Simulation summary

| compound | symmetry | method | energy of formation [eV per atom] |
|---|---|---|---|
| tetragonal Ru2CuAl3 | #123 | SevenNet-l3i5 (machine-learned potential) | -0.62 |